Simulation summary

| formula | case | theory | remark | surface binding energy of the adsorbate, E_b (negative if bound) [eV] |
|---|---|---|---|---|
| RhCl3 adsorbed on Rh(111) precovered with 23.8 B per nm² | 1.01 nm² cell | r²SCAN+rVV10//rev-vdW-DF2 | the same calculation in rev-vdW-DF2 missed its lab check on clean surfaces; the surface itself rearranges; the layer rearranges into a lower form than its reference; an adsorbed state may be short-lived; it may split as it lands; the layer has a lower arrangement that the search missed; the slab's lower magnetic state isn't used | -5.74 |